## calcium magnesium iron hydride CaMgFeH6 in #216, Al_Fe defect, 1 in 4
PW91 results
remark: doubtful
net spin moment of the cell: 0.407 μB
largest spin moment on one atom: 0.094 μB

## CdSnI2Br2 in #12
rev-vdW-DF2 results
mean distance from Br to its 3 nearest neighbours: 2.917 Å
mean distance from I to its 3 nearest neighbours: 3.105 Å